Computed values

ScZnIn [P-62m], (10-10) surface, 19.7 Å film by r2SCAN meta-GGA -> surface energy 1.2 J/m²
RhNi$_3$ (111) surface [#221], film thickness 4.1 Å by r2SCAN meta-GGA (remark: doubtful: it includes the strain energy of another functional's geometry) -> surface energy 2.0 J/m²
PdNiTe [Pnma], (010) surface, 7.5 Å film by r2SCAN meta-GGA -> surface energy 0.9 J/m²
Ti$_6$CSb$_2$ (111) surface [#225], film thickness 19.1 Å by r2SCAN meta-GGA -> surface energy 1.4 J/m²
CoCrAs$_2$ (100) surface [#31], film thickness 6.9 Å by rMS-RPBEl (remark: doubtful: it includes the strain energy of another functional's geometry) -> surface energy 1.2 J/m²
MnPt4Ni5 [P4/m], (101) surface, 9.2 Å film by vdW-DF-cx (remark: doubtful: it includes the strain energy of another functional's geometry) -> surface energy 3.0 J/m²
Ru$_2$IrSi$_3$ (110) surface [#123], film thickness 10.4 Å by HSE06 hybrid DFT (remark: doubtful: it includes the strain energy of another functional's geometry) -> surface energy 0.9 J/m²
LaIrIn2 [Cmcm], (010) surface, 5.1 Å film by rev-vdW-DF2 (remark: doubtful: it includes the strain energy of another functional's geometry) -> surface energy 1.0 J/m²
NiSiSe (010) surface [#29], film thickness 11.4 Å by DFT-LDA (remark: doubtful: it includes the strain energy of another functional's geometry) -> surface energy 0.9 J/m²
MoPt$_4$ (100) surface [#87], film thickness 9.3 Å by r2SCAN+SOC (remark: doubtful: it includes the strain energy of another functional's geometry) -> surface energy 2.7 J/m²
VGeO$_4$ (110) surface [#109], film thickness 6.6 Å by r2SCAN meta-GGA -> surface energy 1.2 J/m²
Au5Ag6Ga [Immm], (001) surface, 17.9 Å film by HISS (remark: doubtful: it includes the strain energy of another functional's geometry) -> surface energy 0.9 J/m²